Calculations on a KSrSb(11-20) slab (P6₃/mmc) (slab thickness = 11.5 Å) with r2SCAN+SOC yield a calculated E_g^dir of 0.511 eV.